First-principles data

Ti2Hg2C (space group P-3m1) by r2SCAN → net moment 0.00 μB/atom
CuOTl (space group I-4m2) by r2SCAN+rVV10 → net moment 0.00 μB/atom
ScInP2S6 (space group P21) by HSE06+D3 → net moment 0.00 μB/atom
Mn4Cu3As4 (space group P-42m) by r2SCAN → net moment 0.00 μB/atom
Rh₃Si₂Th (space group P6/mmm) by r2SCAN+rVV10 → net moment 0.04 μB/atom
ZrNF (space group Fmmm) by r2SCAN+rVV10 → net moment 0.00 μB/atom
SiTi₂Zr (space group I-4) by r2SCAN → net moment 0.00 μB/atom
NiGeTe (space group P21/c) by PBEsol → net moment 0.00 μB/atom
BNi₂ (space group I4/mcm) by PBE → net moment 0.00 μB/atom
GeSi₂Zr (space group Cmcm) by r2SCAN → net moment 0.00 μB/atom
Rb3YF6 (space group P21/c) by r2SCAN → net moment 0.00 μB/atom
BiCs₂F₆K (space group R-3) by r2SCAN → net moment 0.00 μB/atom
MgPbY (space group I4/mmm) by PBE → net moment 0.00 μB/atom
CsHf₃Te₂ (space group P4/mmm) by r2SCAN+rVV10 → net moment 0.00 μB/atom
Cl₆Cs₂LiSb (space group Fm-3m) by r2SCAN+rVV10 → net moment 0.00 μB/atom
LaSSe₂Y (space group P2₁/m) by r2SCAN → net moment 0.00 μB/atom